ZnHgBeS₃ in Imm2, #44, -0.75% biaxial strain in the (100) plane by ωB97X → calculated electronic band gap 7.19 eV
ScYRb₂Se₄ in P2/m, #10, +2.4% uniaxial strain along [001], other dimensions held by r2SCAN → low-frequency dielectric constant 13.5
RbMoTeO6 in P312, +1% uniaxial strain along [0001], other dimensions held by OFR2 → DOS near E_F (about ±0.2 eV) 0.197 states/eV per atom
RbK3N4F2 in Cm, at 10 GPa by r2SCAN (remark: without LO-TO splitting) → maximum zone-center phonon frequency (no LO-TO splitting) 1981 cm⁻¹
ordered Hf₀.₇₅Zr₀.₂₅N in Cmmm, #65 by r2SCAN → λ_e-ph 0.914, electronic mean free path ℓ at room temperature 4.201 nm
SrCaSi4 in P-3m1 by rSCAN (remark: doubtful: it includes the strain energy of another functional's geometry) → enthalpy of formation -0.40 eV atom⁻¹
MnRh2Al3 in P4/mmm, +1.5% biaxial strain in the (001) plane, other dimensions held by HSE06 → DOS near E_F (about ±0.2 eV) 0.239 states/eV per atom, spin polarization ratio near the Fermi energy -28.57 %, maximum spin magnetic moment on a single atom 3.789 μ_B, total energy per atom referenced to zero strain 6.575 meV per atom, average of the two in-plane principal stresses (tension taken as positive) 4.793 GPa
Ba2CdH6 in Fm-3m by r2SCAN+D3(BJ) → enthalpy of formation -0.41 eV atom⁻¹
Ca2Rh3Ni2B4 in Fmmm by SevenNet-0 (machine-learned potential) → arithmetic mean of the Voigt and Reuss shear moduli 46.98 GPa, Young's modulus E in the Hill approximation 128.3 GPa, Poisson's ratio (Hill) 0.365, polycrystalline longitudinal sound velocity 5.926 km/s, aggregate shear-wave velocity V_S 2.731 km/s, Debye temperature from elastic constants 387.9 K
Zn₃PbS₃Te in P3m1, #156, on the lattice of HgZn3S3Te by r2SCAN0 → calculated electronic band gap 2.13 eV
NiAu3Al8 in Pm-3m by PET-OMat-S (machine-learned potential) → polycrystalline longitudinal sound velocity 4.668 km/s, aggregate shear-wave velocity V_S 2.032 km/s, Debye temperature from elastic constants 262.2 K
FeAlSc₆O₂ in Fm-3m, #225 by PBEsol → net magnetization 0.22 Bohr magnetons per atom
SnSiTe3 in P-31m by LDA → DOS near E_F (about ±0.4 eV) 0.331 states/eV per atom
GaIrZr₄ in I422, #97 by HSE06 → enthalpy of formation -0.59 eV atom⁻¹
Rh₂MgCaC₂ in Fmmm, #69, on the lattice of CaMgRh2N2 by r2SCAN → wavenumber of the lowest-lying optical phonon at the Brillouin zone centre (negative if imaginary) -46.23 cm⁻¹
beta-TiAl₂O₅ in Cmcm, #63, +2% uniaxial strain along [001] by PET-OMAD-S+D3(BJ) (machine-learned potential) → total energy per atom referenced to zero strain 2.916 meV per atom, uniaxial stress σ (positive in tension) 4.498 GPa
RhFeSi₂ in P4/mmm, #123, on the lattice of FeCoSi2 by LDA → net magnetization 0.17 Bohr magnetons per atom
VTiHfN₃ in P3m1, #156, -0.8% biaxial strain in the (0001) plane by r2SCAN+SOC → atomic volume 9.9 Å³/atom
Au₄Ti in I4/m, #87, +0.75% uniaxial strain along [100] by LDA → DOS near E_F (about ±0.2 eV) 0.684 states/eV per atom
ordered Ge₀.₆Si₀.₄ in R-3m, #166 by LDA → atomic volume 20.8 Å³/atom
AlCu₄ in C2/m, #12 by PBEsol → DOS near E_F (about ±0.2 eV) 0.295 states/eV per atom, direction-averaged ω_p 8.444 eV, orientation-averaged ρλ product 7.394 10⁻¹⁶ Ω m²
LiTaO2 in P63/mmc by PBEsol → low-frequency dielectric constant 14.2
V₂Mg₃O₈ in Cmce, #64, +1% biaxial strain in the (100) plane by r2SCAN → wavenumber of the lowest-lying optical phonon at the Brillouin zone centre (negative if imaginary) 144.3 cm⁻¹, mean high-frequency relative permittivity 3.546, zero-frequency electronic refractive index (directional average) 1.883
MgCd2HgS4 in Pm by DD-RSH-CAM → calculated electronic band gap 2.68 eV
InIr₂Zr in P4/mmm, #123 by r2SCAN (remark: doubtful) → mean Fermi speed 6.059 10⁵ m/s
MgK₂SiTe₄ in I-4, #82 by r2SCAN (remark: doubtful: the cell is unstable against strain in DFT) → C11 45.24 GPa, C12 15.32 GPa, C13 14.08 GPa, C33 18.09 GPa, C44 8.94 GPa
ScTi2InN in P4/mmm by r2SCAN → calculated electronic band gap 0.00 eV
ThLi₂K₂O₄ in C2/m, #12, -2.25% biaxial strain in the (001) plane by PBEsol → total energy per atom referenced to zero strain 5.337 meV per atom, average of the two in-plane principal stresses (tension taken as positive) -2.375 GPa
AuLuO in P4/nmm, #129 by SevenNet-l3i5+D3(BJ) (machine-learned potential) → atomic volume 16.4 Å³/atom
MgPd3Au2 in P-3m1, on the lattice of MgPd3Cu2 by r2SCAN → DOS near E_F (about ±0.2 eV) 0.184 states/eV per atom
CdRb₂F₂Cl₂ in I4/mmm, #139, at 4.5 GPa by vdW-DF3-opt2 → wavenumber of the lowest-lying optical phonon at the Brillouin zone centre (negative if imaginary) 59.72 cm⁻¹
AlGaBSbP₂ in C2, #5 by MACE-MPA-0 (machine-learned potential) → enthalpy of formation -0.08 eV atom⁻¹